DFT results

According to DFT (LDA), Zr4CuAu3AlGa3 (R3m, no. 160) (remark: doubtful: it includes the strain energy of another functional's geometry) has a formation energy per atom of -0.57 eV atom⁻¹.
According to DFT-PBEsol, ZrTe (P4/nmm) (remark: doubtful: it includes the strain energy of another functional's geometry) has a formation energy per atom of -0.92 eV atom⁻¹.
According to MACE-MPA-0 (machine-learned potential), SrCuGa2Al (I-4m2, no. 119) has a formation energy per atom of -0.37 eV atom⁻¹.
At the DFT (r2SCAN) level, BaNi2Si (P63/mmc, no. 194) shows a formation energy per atom of -0.44 eV atom⁻¹.
According to DFT (r2SCAN), Li2CN2 (I4/mmm, no. 139) has a formation energy per atom of -0.84 eV atom⁻¹.
According to PET-OMat-S (machine-learned potential), Zr6AlAs2 (P-62m, no. 189) has a formation energy per atom of -0.71 eV atom⁻¹.
At the DFT-PBEsol level, Nb5Pd4As4 (I4/m, no. 87) shows a formation energy per atom of -0.57 eV atom⁻¹.
At the DFT (r2SCAN) level, Ga2Al2B2As5P (C2, no. 5) shows a formation energy per atom of -0.24 eV atom⁻¹.
At the DFT-PBEsol level, La2PAs (P4/mmm, no. 123) shows a formation energy per atom of -1.54 eV atom⁻¹.
At the DFT (r2SCAN) level, Ca3In3Sn2 (Cmcm) shows a formation energy per atom of -0.53 eV atom⁻¹.
At the r2SCAN+SOC level, W2RuIr4Cu (P3m1, no. 156) (remark: doubtful: it includes the strain energy of another functional's geometry) shows a formation energy per atom of -0.08 eV atom⁻¹.
At the DFT (r2SCAN) level, CdHg4SeS4 (P1, no. 1) shows a formation energy per atom of -0.32 eV atom⁻¹.
At the DFT-PBEsol level, Pb5Se4Te (I4/mmm) shows a formation energy per atom of -0.49 eV atom⁻¹.
According to TM, CuCo2Sn2 (Pmma, no. 51) (remark: doubtful: it includes the strain energy of another functional's geometry) has a formation energy per atom of -0.17 eV atom⁻¹.
At the DFT-PBEsol level, Cd8Zn2S2Te5Se3 (C2, no. 5) shows a formation energy per atom of -0.47 eV atom⁻¹.
According to DFT-PBEsol, V4Ru4Ir5 (I4/m) has a formation energy per atom of -0.31 eV atom⁻¹.
At the PET-OMat-S (machine-learned potential) level, BaZn (Pm-3m, no. 221) shows a formation energy per atom of -0.18 eV atom⁻¹.
According to DFT-PBEsol, Au5Ga2SnPb (Cm) has a formation energy per atom of -0.15 eV atom⁻¹.
At the DFT-PBEsol level, Pt4Au5 (I4/mmm, no. 139) shows a formation energy per atom of 0.05 eV atom⁻¹.
At the r2SCAN+rVV10 level, Ca2MnV2O8 (C2/m, no. 12) (remark: doubtful: it includes the strain energy of another functional's geometry) shows a formation energy per atom of -2.85 eV atom⁻¹.
According to PET-MAD-S 1.6 (machine-learned potential), SrCuSF (P4/nmm) has a formation energy per atom of -2.34 eV atom⁻¹.
At the vdW-DF2 level, CsKTaBr4I2 (I-4m2, no. 119) shows a formation energy per atom of -1.62 eV atom⁻¹.
At the AM05 level, an ultrathin sheet of Pt3S2TeSe3 (remark: doubtful: it includes the strain energy of another functional's geometry) shows a formation energy per atom of -0.28 eV atom⁻¹.
At the TM level, CsNa2TaS4 (I-42m, no. 121) (remark: doubtful: it includes the strain energy of another functional's geometry) shows a formation energy per atom of -1.23 eV atom⁻¹.
At the MACE-MPA-0 (machine-learned potential) level, Cd6Te5Se (I222) shows a formation energy per atom of -0.40 eV atom⁻¹.
According to DFT (r2SCAN), SrCaBi2O6 (R3) (remark: doubtful: this method may have relaxed the cell to another structure than the given one) has a formation energy per atom of -2.01 eV atom⁻¹.
At the PBEsol+SOC level, CsLiI2 (P4/nmm, no. 129) shows a formation energy per atom of -1.53 eV atom⁻¹.
According to PET-OMat-S (machine-learned potential), VCrRuGa (F-43m, no. 216) has a formation energy per atom of -0.23 eV atom⁻¹.
At the DFT (r2SCAN) level, Nb4CoNi5Al2 (Amm2, no. 38) shows a formation energy per atom of -0.33 eV atom⁻¹.
According to hybrid DFT (HSE06), InGa3Al2AsSb5 (P1, no. 1) has a formation energy per atom of -0.28 eV atom⁻¹.
According to AM05, Ag6AsPS6 (R3, no. 146) (remark: doubtful: it includes the strain energy of another functional's geometry) has a formation energy per atom of -0.04 eV atom⁻¹.
At the hybrid DFT (HSE06) level, Sc6Te3S2 (C2, no. 5) shows a formation energy per atom of -1.35 eV atom⁻¹.